{"formula": "Sc4AuGa3(110) slab", "sg": "No. 123", "case": "film thickness 11.8 Å", "xc": "SOGGA", "average DOS within approximately ±0.2 eV of the Fermi level [states/eV per atom]": 0.828}
{"formula": "Zr3S", "sg": "No. 1", "xc": "r2SCAN", "unit-cell parameter a [angstrom]": 5.266, "unit-cell parameter b [angstrom]": 8.132, "lattice constant c [angstrom]": 8.132}
{"formula": "Cs2YbCl4(100) slab", "sg": "No. 139", "case": "film thickness 10.6 Å", "xc": "HISS", "calculated bandgap energy [eV]": 3.28}
{"formula": "BaSn3O4", "sg": "No. 190", "xc": "PBEsol", "bulk modulus K [GPa]": 41}
{"formula": "AgAlO2", "sg": "I-42d", "xc": "HSE06", "calculated minimum direct band gap [eV]": 2.640}
{"formula": "In3GaSe4", "sg": "No. 160", "case": "V_Ga^0 defect, vs. pure elements, 32 atoms/cell", "xc": "LDA", "remark": "doubtful: it includes the strain energy of another functional's geometry", "formation energy [eV]": 2.44}
{"formula": "rhombohedral Ni3C", "case": "Cl_C defect, 12.5% Cl-doped", "xc": "PBEsol+DMFT", "highest long-lived on-site d-electron moment in the paramagnetic (PM) phase [μB]": 0.080, "maximum equal-time d-shell moment [μB]": 1.054}
{"formula": "Zr4Ta4Rh", "sg": "No. 139", "xc": "PET-OMat-S (machine-learned potential)", "elastic constant C44 [GPa]": 21.20, "highest Γ-point phonon frequency of the simulation cell [cm⁻¹]": 177.3, "ΔE_mix vs. I4/mmm Zr8Rh and I4/mmm Ta8Rh [meV/atom]": 161.6, "VRH Poisson's ratio": 0.433, "longitudinal wave velocity of the polycrystalline aggregate [km s⁻¹]": 3.752, "transverse sound velocity vt of the polycrystalline aggregate [km s⁻¹]": 1.292}
{"formula": "PdCo3SiGe3", "sg": "No. 8", "case": "Cu_Pd defect, 1/4 substitution", "xc": "r²SCAN+SOC", "remark": "doubtful: it includes the strain energy of another functional's geometry", "ΔE_sub [eV]": 0.78}
{"formula": "IrRh3", "sg": "Pm-3m", "case": "Au substituting for Rh, 1 in 24", "xc": "PET-OMat-S (machine-learned potential)", "ΔE_sub [eV]": 0.91}
{"formula": "Sc5SbTe5", "sg": "P-1", "xc": "r²SCAN+SOC", "average DOS within approximately ±0.4 eV of the Fermi level [states/eV per atom]": 0.431}
{"formula": "NaDySe2", "sg": "R-3m", "case": "(11-20) surface, 4.1 Å film", "xc": "SCAN+rVV10", "net spin moment [μB/atom]": 1.25}